First-principles data

Crystal; System; Functional; Remark; Result
solid La(C12H19N2)3 (C12H19N2 has SMILES CC(C)N=C(C#CC1CC1)[N-]C(C)C); molecular crystal, space group P-1, 2 formula units per primitive cell, hypothetical packing copied from the Ho analogue, an ordered model of a disordered crystal; rev-vdW-DF2; "this method missed its lab check on differences between like compounds; this functional's sublimation energies depend on the pseudopotentials"; "sublimation energy excluding zero-point and thermal contributions 201.6 kJ mol⁻¹; sublimation enthalpy at 298 K from the static energy with a −2RT correction 196.7 kJ mol⁻¹; rigid-molecule static sublimation energy (in-crystal molecular geometry) 221.5 kJ mol⁻¹; ΔE_intra (crystal conformation → relaxed gas-phase conformation) -19.9 kJ mol⁻¹"
solid In(iPr-guan)2Cl; hypothetical molecular crystal, P21/c, primitive cell containing 4 f.u., structure prototype: the Al analog; rev-vdW-DF2; "this method missed its lab check on differences between like compounds; this functional's sublimation energies depend on the pseudopotentials"; "sublimation energy excluding zero-point and thermal contributions 138.8 kJ mol⁻¹; sublimation enthalpy at 298 K from the static energy with a −2RT correction 133.9 kJ mol⁻¹; rigid-molecule static sublimation energy (in-crystal molecular geometry) 149.2 kJ mol⁻¹; ΔE_intra (crystal conformation → relaxed gas-phase conformation) -10.4 kJ mol⁻¹"
the sublimation 2 HgI2(s) → Hg2I4(g); layered structure, space group P42/nmc, 2 formula units per primitive cell; r2SCAN-D4//rev-vdW-DF2; "the same calculation in rev-vdW-DF2 missed its lab check on differences between like compounds; the volume may be wrong, to judge by measurements"; "sublimation energy excluding zero-point and thermal contributions 130.9 kJ mol⁻¹; ΔH_subl at T = 298 K 125.9 kJ mol⁻¹"
Fe3(CO)9S2 (solid); molecular crystal, sp. gr. P-1, Z(primitive) = 2; PBE0-D4//rev-vdW-DF2; the same calculation in rev-vdW-DF2 missed its lab check on differences between like compounds; "sublimation energy excluding zero-point and thermal contributions 107.4 kJ mol⁻¹; ΔH_subl at T = 298 K 102.7 kJ mol⁻¹; D4 vdW part of the vibrationless sublimation energy 128.5 kJ mol⁻¹"
sublimation 1/2 Ga2(C4H7O3)2(Me)4(s) → GaC6H13O3(g) (C4H7O3 has SMILES COC(=O)C(C)[O-]); molecular solid, SG P21, 2 f.u./primitive cell; r2SCAN-D4//rev-vdW-DF2; the same calculation in rev-vdW-DF2 missed its lab check on differences between like compounds; "sublimation energy excluding zero-point and thermal contributions 118.1 kJ mol⁻¹; ΔH_subl at T = 298 K 112.0 kJ mol⁻¹"
sublimation 1/2 Al2(C9H14N2)2(Me)2(s) → AlC10H17N2(g) (C9H14N2 has SMILES CC(C)(C)[N-]Cc1ccc[n-]1); molecular crystal, sp. gr. P21/c, Z(primitive) = 4; r2SCAN-D4//rev-vdW-DF2; the same calculation in rev-vdW-DF2 missed its lab check on differences between like compounds; "sublimation energy excluding zero-point and thermal contributions 194.5 kJ mol⁻¹; sublimation enthalpy at 298 K from the static energy with a −2RT correction 189.5 kJ mol⁻¹"
the sublimation 2 MoSF4(s) → Mo2F8S2(g); chain structure, space group Pca21, 24 formula units per primitive cell; r2SCAN+rVV10//rev-vdW-DF2; "the same calculation in rev-vdW-DF2 missed its lab check on differences between like compounds; the volume may be wrong, to judge by measurements"; "sublimation energy excluding zero-point and thermal contributions 105.0 kJ mol⁻¹; sublimation enthalpy at 298 K from the static energy with a −2RT correction 100.1 kJ mol⁻¹"
solid Hf(C9H20N3)2Cl2 (C9H20N3 has SMILES CCN=C([N-]C(C)(C)C)N(C)C); molecular crystal, space group P21/c, 4 formula units per primitive cell, hypothetical packing copied from the Zr analogue, an ordered model of a disordered crystal; r2SCAN+rVV10//rev-vdW-DF2; the same calculation in rev-vdW-DF2 missed its lab check on differences between like compounds; "sublimation energy excluding zero-point and thermal contributions 170.5 kJ mol⁻¹; sublimation enthalpy at 298 K from the static energy with a −2RT correction 165.5 kJ mol⁻¹"